DFT (r2SCAN) gives Ca4Sc3Ir2O4 [I4/mmm] a ΔEf of -2.29 eV atom⁻¹.
DFT (r2SCAN) gives monoclinic Na2Si6O13 [No. 14] a ΔEf of -2.89 eV atom⁻¹.